DFT results

clean silicon (001) surface with a 2×1 reconstruction, reaction BH3(g) → BH2* + H* (dissociative adsorption; BH2 goes to the Ge atom and H to the Si atom) at the two atoms of one dimer (bare Si and bare Ge), 2.36 nm² cell by r²SCAN+rVV10 => transition-state interatomic distance of the B–Ge bond made in the reaction 2.01 Å, transition-state interatomic distance of the H–Si bond made in the reaction 1.52 Å, TS bond length of the B–H bond that is cleaved 1.95 Å, lower bound on the imaginary mode frequency at the first-order saddle point 308 1/cm